First-principles data

a C vacancy near the interface of SiO2 on the polar faces of 4H-SiC (model 3), 3.8 Å into the 4H-SiC from interface 1, the Si face, (0001), of 4H-SiC against SiO2, at a site bonded to 4 Si | HSE06 (remark: one site in one model; shallow levels aren't counted) | q(E_F = E_VBM), 4H-SiC: 2 e | q(E_F = E_C), 4H-SiC: -2 e
gas-phase dissociation CoCp(PMe3)⁻ → CoCp⁻ + PMe3 | ωB97M-V//ωB97X-D3(BJ) (remark: not checked against measurements; a structure keeps a stray imaginary mode; more diffuse functions might bind the anion more; the ion is at best metastable; a dipole-bound anion wouldn't show in this basis) | D(0 K): 0.97 eV
single As vacancy near where Al2O3 meets the Ga-terminated (001) face of GaAs, 4.7 Å into the GaAs from interface 1, the upper cation-terminated (001) face of GaAs against Al2O3, at a site bonded to 4 Ga | HSE06 (remark: one site in one model; the defect moves or rebonds away from this site; this method missed its lab check; includes rebonding) | mass-weighted displacement ΔQ between charge states -1 and -3: 14.9 amu^½ Å
alpha-Al2O3 [R-3c], S on O's site, charge +4, S relaxed off the site, like an interstitial beside a vacancy | HSE06 (partly with r2SCAN force constants) + T-matrix (remark: not checked against measurements; the defect's scattering is probably a little low; a charged defect's resonance can depend on the cell's size) | frequency of the lowest phonon-scattering resonance, sharp or broad, determined from scattering phase shifts: 3.5 THz
AlN, O-Hf pair (O_N–Hf_Al), charge -2 | r2SCAN | Bader partial charge q on one nitrogen atom lying 3.8 Å from the defect center: -2.40 e | Bader partial charge q on one aluminum atom lying 4.7 Å from the defect center: 2.39 e
BN [F-43m], O on N's site next to a vacancy of B, charge 0, spin 1, about C3v symmetry, nucleus: B with 4 N at 1.56 Å, 2.88 Å from the atom with the most spin, mean of 6 alike | PBEsol on HSE06 geometries | isotropic component of the boron-11 hyperfine interaction: -0.92 MHz | b(¹¹B) (A∥ = a + 2b): 0.33 MHz | boron-11 quadrupole coupling constant (QCC): -0.04 MHz | atomic spin population (Voronoi partitioning): -0.001 electrons
Nb at the coincidence interface of Ru(0001) with bcc Ta(110), one solute atom per 0.76 nm², matched at 6:5 surface cells, rotated by 19.5°, Ta strained by 0.2% and -1.8% | PBEsol (remark: not checked against measurements; an idealized interface, with no sites tried inside the Ta) | impurity segregation energy from substitutional solution in bulk ruthenium, energetically most favourable site (negative if bound): -0.19 eV
gas-phase oxidative addition RhCp(CO) + H2S → RhHCp(SH)(CO) | r2SCAN-D4//ωB97X-D3(BJ) (remark: the same calculation in ωB97M-V missed its lab check on activation energies) | Δ‡H at 298 K (singlet PES, referenced to separated reactants): -113.8 kJ/mol
the reaction Rh(acac)2* → Rh(acac)* + acac* on Rh(100), acac: acetylacetonate | harmonic transition-state theory on optB88-vdW//rev-vdW-DF2 (remark: the same calculation in rev-vdW-DF2 missed its lab check on barriers; DFT didn't follow the whole path) | lg(k_fwd/s⁻¹) at 200 °C: 6.4 | lg(k_fwd/s⁻¹) at 300 °C: 7.7 | lg(k_fwd/s⁻¹) at 400 °C: 8.7 | log10 of the reverse rate constant in s⁻¹ at 300 °C, per site at unit coverages: 6.1
gaseous Fe(CO)2(NO)2, name: dicarbonyldinitrosyliron | binary-encounter-Bethe (BEB) theory on G0W0 levels//ωB97X-D3(BJ) (remark: not checked against measurements; spin-contaminated) | total electron-impact ionization cross section at 10 eV: 0.326 Å² | total electron-impact ionization cross section at 12 eV: 0.970 Å² | total electron-impact ionization cross section at 15 eV: 1.87 Å² | total electron-impact ionization cross section at 20 eV: 4.28 Å² | total electron-impact ionization cross section at 30 eV: 9.03 Å² | total electron-impact ionization cross section at 50 eV: 13.8 Å²
fluorinated wurtzite ZnO(0001), with 5.6 bridging F per nm², recoil ejection of ZnF from the surface, kick along the outward normal to the group ZnF as a whole with ligands that it shared with its neighbours, which has 3 Zn-O, 1 Zn-F and 2 F-Zn bonds to the surface and whose Zn lies 1.10 Å below the highest atom, 1.08 nm² cell at 0 K | r2SCAN molecular dynamics (remark: not checked against measurements) | estimated kinetic energy of outward center-of-mass motion of escaped ZnF2 for a recoil of 7.32 eV: 1.13 eV | estimated kinetic energy of outward center-of-mass motion of escaped ZnF2 for a recoil of 12.2 eV: 5.32 eV
amorphous InGaZnO4 slab bearing 6.9 OH per square nanometer of surface, band of the O-H stretch of weakly hydrogen-bonded OH bonded to Ga (one mode per cell) at the reacting site after the step O-HfCl3* + H2O → O-HfCl2(OH)* + HCl (earlier: HfCl4 binds at O-H and loses Cl as HCl), 1.2 nm² cell | PBEsol (remark: such values missed their lab check in r2SCAN+rVV10; one small patch, and a learned potential made the glass; other bonds also changed, which the equation doesn't show; the product may have lower forms) | ν̃_harm: 3529 cm^-1
diamond (C), C-Mg pair (C_i–Mg_C), charge -2, C1 but nearly Cs symmetry, further mode above the host's phonon bands: the 2nd highest of 5 calculated, largest on a C with 3 C as neighbours | r2SCAN (remark: the defect has a further local mode, which wasn't calculated) | ν_harm: 1909 cm^-1
the aqueous cleavage of the Ge-N bond of GeF3-NHGe(OH)3 (a cluster model of the oxidised surface of a nitride of Ge) by OH⁻, 3 further explicit waters, etchant at 1 mol/L, associative path | ωB97M-V/SMD//B3LYP-D4 (remark: this method missed its lab check; the change with temperature is unreliable) | overall free-energy barrier ΔG‡ (80 °C, largest climb from the reactants or any earlier minimum): 46.4 kJ/mol | common logarithm of the transition-state theory (TST) rate per bond per second in 1 molar etchant at 80 °C: 6.0
otherwise bare GaSb(110), reaction AsH2* → AsH* + H* (decomposition of an adsorbed fragment; the group's H moves to a surface Sb atom that is three or more bonds from its site, and its As atom bonds to a surface Ga atom that is two bonds from its site) at two bonded surface atoms (Ga-AsH2 and Sb-H), 1.58 nm² cell | r2SCAN+rVV10 (remark: the surface rearranged as it relaxed) | ZPE correction to E_a: -0.09 eV | ΔE_ZPE of the reaction: -0.02 eV
amorphous In-Ga-Zn oxide (In:Ga:Zn = 1:1:4), O atom (bonded to 2 Ga and 1 Zn; 2.80 Å from the defect) at an O vacancy holding one H (charge +1; as H on metal; the missing O was bonded to 2 Ga and 2 Zn; nearest metals Ga at 1.8 Å, Ga at 1.9 Å, Zn at 2.5 Å, Zn at 2.7 Å and Zn at 3.3 Å) | r2SCAN (remark: not checked against measurements; a learned potential made the glass; includes a lasting rearrangement of the glass; without the cell's charged background, about 0.2 eV higher per unit of positive charge; with the core hole its sign may differ) | initial-state oxygen 1s core-electron binding energy minus its mean value in the film without defects: 0.43 eV | ΔE_B(O 1s, initial state) with respect to the same site in the defect-free cell: 0.01 eV